{"compound": "a shorted capacitor of wurtzite AlN (0001) between Al-ended CoAl(001) electrodes", "system": "8 cation planes thick, CsCl-type CoAl strained to fit the film, abrupt single-domain model, at the interface that the polarization points away from", "method": "r²SCAN+rVV10", "remark": "not checked against measurements", "interface distance d from the film's terminal cations to the electrode's first atomic layer [Å]": 2.55, "first-layer buckling of the electrode [Å]": 0.16, "area-normalized Bader charge of the adjacent half-electrode [e/nm²]": 7.91, "average net Bader charge of the outermost N in the film [e]": -2.41, "Δz_max of the film's N beyond its outermost cations [Å]": 0.72}
{"compound": "4H-SiC", "space_group": "P63mc", "system": "Mg on Si's site, on the 2a site with 4 C neighbours at a mean 1.88 Å", "method": "HSE", "closest magnesium–carbon distance, charge state +1 [Å]": 2.11, "displacement of Mg from the lattice site in charge state +1 [Å]": 0.05, "closest magnesium–carbon distance, charge state 0 [Å]": 2.04, "displacement of Mg from the lattice site in charge state 0 [Å]": 0.07, "closest magnesium–carbon distance, charge state -1 [Å]": 2.06, "displacement of Mg from the lattice site in charge state -1 [Å]": 0.05}
{"compound": "vapor-phase SiH2 insertion into a bond of Ga(CH3)3 producing Ga(SiH2CH3)(CH3)2", "method": "CCSD(T)//ωB97X-D3(BJ)", "heat of reaction ΔH at 298 K [kJ mol⁻¹]": -237.2}
{"compound": "Si-Si cleavage by aqueous HF/HCl in silicon modeled as the Si(SiH3)F2-SiH3 cluster", "system": "with 3 extra water molecules treated explicitly, 1 mol L⁻¹ preassembled etchant, via an associative pathway", "method": "B3LYP-D4/C-PCM", "remark": "this method missed its lab check", "Gibbs free energy increase at 25 °C between the two points that define the ωB97M-V barrier [kJ mol⁻¹]": 129.0}
{"compound": "elemental silicon-I", "system": "Rh_Si, charge 0, spin 1/2, about C3v symmetry, nucleus: Si with 1 Rh at 2.34 Å and 3 Si at 2.34 Å, with the most spin", "method": "HSE", "remark": "sensitive to the k-mesh; the isotropic part lacks core polarization", "²⁹Si principal hyperfine coupling constant (smallest in magnitude) [MHz]": -63.7, "²⁹Si principal hyperfine coupling constant (intermediate in magnitude) [MHz]": -63.7, "largest-magnitude principal value of the ²⁹Si hyperfine tensor [MHz]": -148}
{"compound": "Mn segregated at the Σ5 (210)[001] symmetric tilt grain boundary in bcc Mo", "system": "one segregated atom for every 0.89 nm² of boundary", "method": "RPBE", "remark": "only its sign in r2SCAN was checked against measurements; the fracture surfaces are metastable", "solute-induced change in the work of separation per solute atom in the Rice-Wang model, lowest-energy site on either fracture surface (negative = embrittling) [eV]": -0.41}
{"compound": "RuAl(100) slab with one Rh atom substituted at the Ru site 4.3 Å below its Al-terminated surface", "method": "rev-vdW-DF2", "height of the rhodium atom over the uppermost atoms of the pristine surface [Å]": -4.30, "Rh displacement from the ideal lattice site [Å]": 0.00, "Rh–Al NN distance [Å]": 2.59, "Rh–Ru NN distance [Å]": 2.98, "Bader effective charge of Rh [e]": -1.87, "maximum host-atom displacement [Å]": 0.02}
{"compound": "a-Ta2O5 slab with 4.7 surface OH per nm²", "system": "reaction C2H3O2* + H2O → AcOH + OH* at a full inhibitor layer of acetic acid (bound by AcOH + OH* → C2H3O2* + H2O; 3.9 per nm²), 1.27 nm² surface unit cell", "method": "r²SCAN+rVV10", "remark": "one patch of a glass that a learned potential made; the reference surface relaxed to a lower form; the slab has a lower form", "lower bound on the imaginary frequency of the transition state [1/cm]": 199, "ΔE_ZPE of the transition state with respect to the isolated reactants [eV]": 0.03}
{"compound": "reaction Ti(cyclo[CCHCHCHCH])(N(CH3)2)3* → Ti(N(CH3)2)3* + cyclo[CCHCHCHCH]* on N/Ti-terminated TiN(100)", "method": "harmonic transition-state theory on optB88-vdW//rev-vdW-DF2", "remark": "the same calculation in rev-vdW-DF2 missed its lab check on barriers; no saddle, and the path may rise further", "200 °C forward rate constant, log10(k/s⁻¹)": 3.9, "300 °C forward rate constant, log10(k/s⁻¹)": 5.4, "400 °C forward rate constant, log10(k/s⁻¹)": 6.5, "log10 of the reverse rate constant in s⁻¹ at 300 °C, per site at unit coverages": 12.6}
{"compound": "monoclinic hafnium(IV) oxide", "system": "Ca_Hf, defects of charge -2 at 1 x 10^20 /cm^3, no scattering by free electrons or holes, axis convention c > b > a", "method": "PBEsol (partly with r²SCAN force constants) + T-matrix and Boltzmann transport", "remark": "the same calculation in r2SCAN missed its lab check on dopants that give free carriers; the defect's scattering is probably a little low; the host's anharmonic force constants fit less well than usual", "κ_L along a at room temperature [W m-1 K-1]": 11.5, "lattice thermal conductivity along the b axis at room temperature [W m-1 K-1]": 13.3, "lattice thermal conductivity perpendicular to the ab plane at room temperature [W m-1 K-1]": 9.92}
{"compound": "Bi(NMe2)3 adsorbed on hydroxylated α-Al2O3(0001), with 15.3 bridging OH per nm²", "system": "adsorbed as the whole molecule, 0.73 per square nanometre", "method": "r²SCAN+rVV10", "q_ads (Bader, net) [e]": 0.09, "adsorption-induced change in vacuum level, ΔE_vac [eV]": 0.15}
{"compound": "interstitial H atom near the interface of a GeO2 layer on Ge(001)", "system": "distance to interface 1 = 1.7 Å, in a-GeO2, CN(O) = 1 at q = +1, CN(H) = 1 at q = -1", "method": "HSE", "remark": "one site in one model; its rebonding leaves an atom further out short of a bond; the defect moves or rebonds away from this site; its depth differs with its charge; this method missed its lab check", "+1/-1 CTL with respect to the VBM of Ge [eV]": 0.45, "E_CBM(Ge) − ε(+1/-1) [eV]": 0.22, "+1/-1 CTL referenced to the VBM of amorphous GeO2 [eV]": 3.95, "conduction band minimum of amorphous GeO2 minus the (+1/-1) charge transition level [eV]": 1.24}